| formula | symmetry | case | method | remark | result |
|---|---|---|---|---|---|
| AlIn2Ga3PAs5 | R3 | - | rSCAN | - | direction-averaged hole mass mh (harmonic mean) 0.156 m0 |
| Ca2Au3InGa4 | No. 115 | - | PBEsol | - | calculated band gap Eg 0.00 eV |
| In4Ga2As5Sb | No. 3 | neutral V(As) (site 2 of 3), 24-atom cell, from the pure elements | PET-MAD-S 1.6 (machine-learned potential) | - | ΔEf 2.70 eV |
| (100) BaCoTe2O8 surface | No. 12 | 8.5 Å film | HISS | - | net magnetization 0.25 μ_B/atom |
| RhPt3Cu12 | P4/mmm | - | r2SCAN | - | a 3.676 angstrom; c 14.68 angstrom |
| (100) Ga8Al3 surface | No. 12 | 12.8 Å film | r²SCAN+SOC | doubtful | DOS near EF (about ±0.2 eV) 0.322 states/eV per atom |
| (110) CaZr4Zn5 surface | No. 123 | 9.5 Å film | PBEsol | - | workfunction 3.93 eV |
| (001) Co8Al surface | No. 139 | 5.2 Å film | PBEsol | - | workfunction 4.76 eV |